First-principles data

Fe₂GaCrO₆ (space group Pna2₁, no. 33)
functional: r2SCAN+U
calculated band gap E_g: 2.40 eV

Co₃Si (space group P6₃/mmc, no. 194)
functional: r²SCAN
magnetic moment per atom: 0.99 Bohr magnetons per atom

InAlO₃ (space group P31c, no. 159), nonmagnetic calculation
functional: r2SCAN+U
calculated smallest direct gap: 3.12 eV

VSCl (space group C2/m, no. 12)
functional: r2SCAN+rVV10 fit to orders
magnon band width W_mag (fit to spin configurations): 543 meV
paramagnetic Curie temperature θ_p by total-energy mapping of magnetic orders: 1019 K
MFA critical temperature from a fit to different magnetic orderings: 1019 K

TaMoO (space group P2₁, no. 4)
functional: r²SCAN
V/N: 14.3 Å³/atom

MgGa₂SiO₆ (space group Cmcm, no. 63)
functional: r²SCAN
ρ_calc: 4.78 g/cm^3
cohesive energy (E_coh): 5.46 eV per atom

Fe₆IrPd₄Pt (space group P4/mmm, no. 123)
functional: r²SCAN
V/N: 13.8 Å³/atom

FeSi2O6 (space group C2/c), double counting: following, bands: pbesol, kelvin: 600
functional: PBEsol+DMFT at 600 K, paramagnetic
paramagnetic DFT+DMFT gap: 1.1 eV
largest long-time local moment (z component, paramagnetic DMFT): 3.85 μB
maximum instantaneous local moment along a single axis (DMFT): 3.96 μB

AlSi2Bi (space group C2/m)
functional: r2SCAN+rVV10
magnetic moment per atom: 0.00 Bohr magnetons per atom

FeVS3 (space group R3c)
functional: r²SCAN
formation energy per atom: -0.82 eV per atom

GdBrCl (space group R3m, no. 160)
functional: r2SCAN+rVV10
ρ_calc: 5.42 g/cm^3
energy relative to competing phases: 4 meV per atom
cohesive energy (E_coh): 4.56 eV per atom

Co₅AlSi₂(041) slab (space group Pbam, no. 55)
functional: r²SCAN
E_surf: 1.93 J m-2

ScNbTcIn (space group F4̄3m, no. 216)
functional: r²SCAN
V/N: 18.3 Å³/atom

Sr₃Al₅P (space group P6̄2m, no. 189)
functional: r²SCAN
formation energy per atom: -0.24 eV per atom

AlCrGeSe5 (space group R3m)
functional: r2SCAN+rVV10
formation energy per atom: -0.62 eV per atom

FeInTh2PO5 (space group P4/nmm)
functional: r²SCAN
ρ_calc: 7.75 g/cm^3
energy relative to competing phases: 102 meV per atom
cohesive energy (E_coh): 6.48 eV per atom
DOS at the Fermi level: 0.02 per eV per atom

Au₂TaF₃ (space group P1, no. 1)
functional: r²SCAN
calculated band gap E_g: 0.00 eV

Al2Sn2O5 (space group P-1)
functional: r2SCAN+rVV10
ρ_calc: 5.52 g/cm^3
energy relative to competing phases: 62 meV per atom
cohesive energy (E_coh): 5.65 eV per atom

CuMnOSe (space group P1, no. 1)
functional: r2SCAN+rVV10
maximum atomic magnetic moment μ_max: 4.00 μB
volume magnetization μ_0M: 0.13 T
abs(P(E_F)): 33 %
energetic preference for ferromagnetism over the lowest-lying alternative ordering: -76 meV per magnetic atom

Mg3WP4 (space group P1)
functional: r2SCAN+rVV10
magnetic moment per atom: 0.00 Bohr magnetons per atom

HTB-iron(III) fluoride
functional: r2SCAN+U, by a search for non-collinear orders
net magnetic moment (non-collinear calculation): 0.00 μB per formula unit

Zn₂TiTe₄ (space group Cm, no. 8)
functional: r2SCAN+rVV10
ρ_calc: 5.91 g/cm^3
energy relative to competing phases: 37 meV per atom
cohesive energy (E_coh): 3.24 eV per atom
DOS at the Fermi level: 0.17 per eV per atom

CuHgO2 (space group P21/c), start: HSE06
functional: spin-polarised G₀W₀@HSE06
HSE06+G0W0 offset of the lowest empty d level above the conduction band minimum: 0.47 eV

PdHf₂O₅ (space group P2/m, no. 10)
functional: r²SCAN
magnetic moment per atom: 0.00 Bohr magnetons per atom

Mn₂Co₃Ga (space group P6₃/mmc, no. 194)
functional: r²SCAN
bulk modulus B_0: 151 GPa

Zr₂WRe₃ (space group P6₃/mmc, no. 194)
functional: PBEsol
bulk modulus B_0: 258 GPa

FeNi₃Sn₄ (space group P3̄m1, no. 164)
functional: r²SCAN
V/N: 17.5 Å³/atom

Na₆Li₆Hf₄Ti₃S₁₈ (space group P1̄, no. 2)
functional: r²SCAN
remark: the magnetic order is undecided
maximum atomic magnetic moment μ_max: 0.89 μB
volume magnetization μ_0M: 0.05 T
abs(P(E_F)): 13 %
energetic preference for ferromagnetism over the lowest-lying alternative ordering: 2 meV per magnetic atom

AgAsS(011) slab (space group Pnma, no. 62)
functional: r2SCAN+rVV10
E_surf: 0.51 J m-2

Nb8Si (space group C2/m)
functional: r²SCAN
ρ_calc: 8.11 g/cm^3
energy relative to competing phases: 4 meV per atom
cohesive energy (E_coh): 6.45 eV per atom
DOS at the Fermi level: 0.94 per eV per atom

Y₄B₃ (space group Cmcm, no. 63)
functional: r²SCAN
remark: the magnetic order is undecided
maximum atomic magnetic moment μ_max: 0.20 μB
volume magnetization μ_0M: 0.00 T
abs(P(E_F)): 1 %

FeSb3O6 (space group Ia-3)
functional: r2SCAN+U+rVV10
calculated smallest direct gap: 1.17 eV